Task: estimate the r²SCAN result for orthorhombic W$_{3}$TiB$_{4}$ (Pmm2, orthorhombic).
Answer: magnetic moment 0.0 μB/atom

Task: estimate the r²SCAN result for orthorhombic NiKF$_{5}$ (Pna2$_{1}$, orthorhombic).
Answer: magnetic moment 0.0 μB/atom

Task: estimate the r²SCAN result for tetragonal HfThO$_{4}$ (I4$_{1}$/a, tetragonal).
Answer: magnetic moment 0.0 μB/atom

Task: estimate the GGA-PBEsol result for alpha-tin monoxide (P4/nmm, tetragonal).
Answer: magnetic moment 0.0 μB/atom

Task: estimate the r2SCAN+rVV10 result for orthorhombic GaCs$_{2}$Sb$_{2}$ (Pnma, orthorhombic).
Answer: magnetic moment 0.0 μB/atom

Q: What does r²SCAN give for triclinic Sn$_{11}$Ti$_{3}$O$_{7}$ (P1, triclinic)?
A: The magnetic moment is 0.0 μB/atom.

Task: estimate the r²SCAN result for BaLu2S4 (Pnma).
Answer: magnetic moment 0.0 μB/atom

Task: estimate the r²SCAN result for Pt4InBi2Te (P-6m2).
Answer: magnetic moment 0.0 μB/atom